{"compound": "ordered Hf0.5Zr0.5Ir2Ga", "space_group": "Cmmm, orthorhombic", "method": "DFT-LDA", "remark": "doubtful: it includes the strain energy of another functional's geometry", "energy of mixing from HfIr2Ga and ZrIr2Ga in the I4/mmm structure [meV/atom]": 0.240}